DFT results

| Crystal | Symmetry | Theory | Result |
|---|---|---|---|
| K2CdBr2Cl2 | C2/m | HSE06 | E_form -1.63 eV/atom |
| Cd2ZnSeTe2 | Cmc21 | PET-MAD-S 1.6 (machine-learned potential) | incompressibility 44 GPa |